Simulation summary

crystal, space group, system, method, remark, result
isolated neutral Fe–Fe atom pair, -, "unrestricted formalism, lowest electronic state obtained", scalar-relativistic r2SCAN, -, expectation value of S² (0.25 Å apart) 2.01; expectation value of S² (0.3 Å apart) 2.00; expectation value of S² (0.35 Å apart) 2.01; expectation value of S² (0.4 Å apart) 2.01; expectation value of S² (0.45 Å apart) 0.00; expectation value of S² (0.5 Å apart) 0.00
F_O defect in a-In-Ga-O (In/Ga = 1/1), -, "on a host O site, original nearest neighbours Ga (1.84 Å), Ga (1.86 Å) and In (2.08 Å)", HSE06 (relaxed in HSE06), a learned potential made the glass; not checked against measurements; one site in one model; includes a lasting rearrangement of the glass, transition level below conduction band (+1/-1) -1.23 eV
conversion of adsorbed CH2NC(CH3)NC and adsorbed oxygen into adsorbed CHNC(CH3)NC and adsorbed OH on Ru(10-15), -, -, rev-vdW-DF2, -, C-H distance in the transition state (breaking bond) 1.43 Å; H-O distance in the transition state (forming bond) 1.30 Å; magnitude of the transition state's imaginary frequency (rigid slab) 1557 cm-1; net Bader charge on the adsorbate in the transition state -1.72 e; zero-point correction to the forward barrier -0.14 eV
"methylated amorphous SiO2 (a model of SiOCH), with 2.8 Si-CH3 and 1.4 OH per nm²", -, "reaction O-H* + SiMe2(tBu)(NMe2) → O-SiMe2(tBu)* + HNMe2 (SiMe2(tBu)(NMe2) = (tert-butyl)(dimethylamino)dimethylsilane), 1.45 nm² cell", ωB97M-V//r2SCAN+rVV10, r2SCAN+rVV10 missed its lab check on barriers; one patch of a glass that a learned potential made; the slab may have a lower form, activation barrier (from the adsorbed state) 0.50 eV; transition-state energy (relative to the separated reactants) -0.35 eV
"dangling bond on a silicon atom with two nitrogen and one oxygen nearest neighbors, in the vicinity of the Si4O5N2/Si(001) interface", -, "4.1 Å into the amorphous Si4O5N2 from interface 1, total charge 0, reaction: Si-H + HF → Si-F + H2", HISS, one path at one site in one model; an end point may not be fully relaxed; not checked against measurements, energy of the initial state relative to the neutral passivated site alone and HF in the gas -0.19 eV; reaction energy from separated reactants to separated products -1.14 eV
amorphous InGaO_x (In/Ga = 1/2), -, "H atom (neighbours Ga at 1.79 Å (which has 3 O), In at 1.79 Å (5 O); nearest O at 2.50 and 2.50 Å) at an O vacancy holding one H (charge -1; as H on metal; the missing O was bonded to 2 In and 1 Ga; nearest metals Ga at 1.5 Å, In at 2.0 Å, In at 2.4 Å, Ga at 3.0 Å and Ga at 3.4 Å)", HSE06 on r2SCAN geometries, "such values missed their lab check, which had only other elements; a learned potential made the glass; metals trap two of the electrons, and in HSE06 such forms are almost never as stable as charge +1", quadrupole coupling C_Q of ²H 0.086 MHz; field-gradient asymmetry η 0.03
CH3NH2* → CH3NH* + H* on Rh(111), -, -, optB88-vdW//rev-vdW-DF2, not checked against measurements, reaction energy (each species adsorbed separately) 0.17 eV
Ta2C, P-3m1, "dissolved Si, rich limits set by the pure elements or spontaneous vacancies, ignoring other compounds", RPBE on r2SCAN geometries, not checked against measurements, "equilibrium activation energy of diffusion as an interstitial, from its most stable site (Ta-rich) 5.03 eV; equilibrium activation energy of diffusion as an interstitial, from its most stable site (C-rich) 5.07 eV"
hydroxyl-covered monoclinic HfO2(-111) with OH densities of 2.3 nm⁻² (terminal) and 2.3 nm⁻² (bridging), -, "surface Hf atom (bonded to 6 O, and to O of the adsorbate; 1.6 Å below the adsorbate-free surface's top heavy atom) beside the adsorbed product of the step O-SiMe2(NMe2)* + H2O → O-SiMe2(OH)* + HNMe2 (earlier: SiMe2(NMe2)2 binds at O-H and loses NMe2 as HNMe2), at a coverage of 0.76/nm²", r2SCAN on r2SCAN+rVV10 geometries, the product may have lower forms, "Bader charge of Hf (ground state) 2.68 e; Bader charge of Hf (with the core hole, counting its charge) 2.83 e"
GaN, P63mc, "ordered alloy with Sc substituting for 1 of 6 Ga atoms, WZ structure, P31m Ga5ScN6 cell, charge state q = 0, tension ∥ [0001], other σij = 0", HSE06 on r2SCAN geometries, not checked against measurements; earlier instabilities weren't tested, ideal tensile strength (estimated at r2SCAN's peak strain) 30.4 GPa
Cu, Fm-3m, brittle cleavage parallel to the (211) crystallographic plane, DFT (r2SCAN), this method missed its lab check; leaves out plastic flow and lattice trapping, Griffith mode-I fracture toughness (lowest over the crack front's directions) 0.78 MPa m^0.5; Griffith mode-I fracture toughness (highest over the crack front's directions) 0.82 MPa m^0.5
single Br dopant replacing a host atom 2.2 Å under the Ir(111) surface, -, -, rev-vdW-DF2, -, height of Br above the clean surface's top atoms -1.71 Å; displacement of Br from the lattice site 0.48 Å; distance from Br to the nearest Ir 2.51 Å; Bader charge of Br 0.10 e; largest displacement of a host atom 0.19 Å
gaseous PClBr2, -, name: dibromochlorophosphine, r2SCAN-D4//ωB97X-D3(BJ), not checked against measurements, adiabatic ionization energy 9.24 eV; vertical electron affinity 0.28 eV; adiabatic electron affinity 1.81 eV; anion vertical detachment energy 3.53 eV
Mo vacancy near the interface of h-BN on monolayer MoS2, -, "3.1 Å into the monolayer MoS2 from interface 2, at a site bonded to 6 S, Fermi level at the VBM of monolayer MoS2, against bcc Mo", HSE06+D3(BJ), one site in one model; not converged with the cell's size; a hybrid's energy for a metal is a doubtful reference; not checked against measurements, formation energy (charge -2) 10.53 eV
gaseous ScCl2, -, name: scandium dichloride, ωB97X-D3(BJ), -, Hirshfeld charge on the Sc atom 0.66 e; Hirshfeld charge on each Cl atom -0.33 e; Hirshfeld spin population on the Sc atom 0.98; Hirshfeld spin population on each Cl atom 0.01
isolated neutral Zr–Mo diatomic system, -, "lowest state found, head-on (180° c.m. scattering), c.m. energies", scalar-relativistic r2SCAN, not checked against measurements; r2SCAN's free Zr atom has a configuration that isn't the lowest in CCSD(T), distance of closest approach (at 1 eV) 1.700 Å; distance of closest approach (at 3 eV) 1.641 Å; distance of closest approach (at 10 eV) 1.513 Å; distance of closest approach (at 30 eV) 1.345 Å; distance of closest approach (at 100 eV) 1.120 Å; distance of closest approach (at 300 eV) 0.904 Å